Calculated properties

Crystal, Space group, System, experimental value, Method, Remark, Surface energy [J/m2]
ZB gallium(III) arsenide, -, "(110)-oriented surface, 8.1-Å-thick slab", "surface energy = 0.73 J/m² (single crystal, (110) face, indentation bend fracture)", PET-MAD-S 1.6 (machine-learned potential), -, 0.67
rutile stannic oxide, P4_2/mnm, "(100)-oriented surface, 7.3-Å-thick slab", -, DFT-PBE, -, 1.06
Sc4AlN5, C2/m, "(100)-oriented surface, 9.0-Å-thick slab", -, optB86b-vdW, doubtful: it includes the strain energy of another functional's geometry, 3.80
Si5C2Ge3, Imm2, "(100)-oriented surface, 7.0-Å-thick slab", -, DFT (LDA), doubtful: it includes the strain energy of another functional's geometry, 1.29
wurtzite ZnSe, P63mc, "(10-10) surface, 10.3 Å film", "ZnSe (F-43m): surface energy = 0.6 J/m² ((110) face, fracture energy, fracture experiments)", DFT (LDA), -, 0.47
Mg2PdZn, P4/mmm, "(110)-oriented surface, 9.1-Å-thick slab", -, revPBE, doubtful: it includes the strain energy of another functional's geometry, 0.95
wurtzite MgO, P63mc, "(11-20) surface, 5.0 Å film", MgO (Fm-3m): mean surface energy = 1 J/m² (298 K), DFT-PBEsol, -, 1.48
PtSi2C2Sn, Imm2, "(010)-oriented surface, 8.1-Å-thick slab", -, DFT-PBE, -, 1.44
zirconium(IV) sulfide (ZrS2), P2_1/c, "(010)-oriented surface, 6.3-Å-thick slab", -, DFT-PBEsol, -, 1.06
titania (TiO2), P6_222, "(10-11)-oriented surface, 3.9-Å-thick slab", "TiO2 (rutile, P42/mnm): mean surface energy = 2.2 J/m² (calorimetry)", rigid-ion Morse (force field), -, 1.07
zinc(II) sulfide (ZnS), R3m, "(11-20)-oriented surface, 9.6-Å-thick slab", -, PET-MAD-S 1.6 (machine-learned potential), -, 0.52
HfTiN, Cmmm, "(010)-oriented surface, 3.7-Å-thick slab", -, DFT-PBEsol, -, 2.72
ilmenite-type magnesium metastannate, R-3, "(11-20)-oriented surface, 5.2-Å-thick slab", -, rigid-ion Morse (force field), -, 1.83
Co, Fm-3m, "(111) surface, 14.2 Å film", Co (Fm-3m): mean surface energy = 1.95 J/m² (solid at melting point), DFT-PBEsol, doubtful: it includes the strain energy of another functional's geometry, 2.51
Nb2AsP, Cm, "(010)-oriented surface, 6.8-Å-thick slab", -, PET-OMat-S (machine-learned potential), -, 2.30
SrNi2As2, I4/mmm, "(100)-oriented surface, 4.2-Å-thick slab", -, SevenNet-l3i5 (machine-learned potential), -, 0.79